Within LDA, Cd2Zn2SSe3 in P3m1 (remark: doubtful: it includes the strain energy of another functional's geometry) is found to have a formation energy of -0.6 eV/atom.
Y2RhNi in #123 was studied in HSE06, where its lowest optical phonon at the zone centre (negative if imaginary) equals 80.77 cm⁻¹.